First-principles data

Q: What does PBE+U give for Na3CuV3O8 in P-1?
A: The volume per atom is 11.4 Å3/atom.

Task: estimate the r2SCAN result for InGa6Sb7 in R3m (+1% axial strain in the [11-20] direction).
Answer: elastic strain energy 0.711 meV/atom and uniaxial stress σ (positive in tension) 0.786 GPa